First-principles data

[r2SCAN+rVV10] Si(111), with one Cl on each top Si atom, after adsorbing 6.9 Cl per nm², 1.15 nm² cell (remark: a rebuilt layer, which a real surface needn't reach; from a provisional projection): average Cl–Si ICOHP of added Cl bonded to 1 Si = -7.11 eV, average covalent bond order ICOBI between Cl and Si for newly added Cl bonded to 1 Si = 0.87
[r2SCAN+rVV10] β-Si₃N₄(0001) terminated by 6.0 OH and 6.0 NH per nm², after substitution of 2.0 OH per nm² by Cl, surface area of 1.50 nm² per cell (remark: from a provisional projection; the starting surface has a lower form): average Cl–Si ICOHP of added Cl bonded to 1 Si = -7.43 eV, average covalent bond order ICOBI between Cl and Si for newly added Cl bonded to 1 Si = 0.84
[r2SCAN+rVV10] Si₀.₅Ge₀.₅(100)-(2×1), each dimer atom carrying one H, after 0.8 HCl per nm² have adsorbed, surface area of 1.23 nm² per cell (remark: a rebuilt layer, which a real surface needn't reach; from a provisional projection; one random arrangement of the alloy): average Cl–Si ICOHP of added Cl bonded to 1 Si = -6.94 eV, average covalent bond order ICOBI between Cl and Si for newly added Cl bonded to 1 Si = 0.88